Simulation summary

DFT (r2SCAN) predicts that the (100) face of Cu3Au (Pm-3m, No. 221) (L12 structure, 18.7 Å slab, relaxed in the 1×1 cell, cut between atomic planes 1.87 Å apart, with Cu outermost on one side and Cu and Au on the other) has an E_vac − E_F (on the side cut with Cu outermost) of 4.46 eV and an E_vac − E_F (on the side cut with Cu and Au outermost) of 4.80 eV.
DFT (r2SCAN) predicts that the (0001) surface of AuSn (P63/mmc) (NiAs-type structure, 16.8 Å slab, relaxed in the 1×1 cell, cut between atomic planes 1.40 Å apart, with Sn outermost on one side and Au on the other) (remark: the clean faces are a reconstruction, which may need heat to form) has an E_vac − E_F (on the side cut with Sn outermost) of 4.33 eV and an E_vac − E_F (on the side cut with Au outermost) of 4.05 eV.